According to WC, AuCaGaIn (C2/m) (3 GPa) has an electronic density of states near the Fermi level (within about 0.2 eV) of 0.306 states/eV per atom.